Simulation summary

Q: What does r2SCAN give for a (101) slab of Sc5Ag4Zn in P4/mmm, tetragonal (9.9-Å-thick slab)?
A: The electron work function is 3.53 eV.

Q: What does PBEsol give for Y3Sc3In2N8 in P2/m, monoclinic?
A: The computed max. energy gap near EF is 0.713 eV and the computed HOMO-LUMO energy gap ΔEHL is 0.713 eV.

Q: What does AM05 give for a neutral Mg monovacancy (V_Mg) (site 2 of 7) in Mg14NiSn in Amm2, orthorhombic (32-atom cell, μi = μi(pure element)) (remark: doubtful: it includes the strain energy of another functional's geometry)?
A: The E_form is 0.90 eV.

Q: What does PBEsol give for NbWRuCo5 in Pmm2, orthorhombic?
A: The D(E) averaged from about 0.4 eV below to about 0.4 eV above EF is 0.956 states/eV per atom.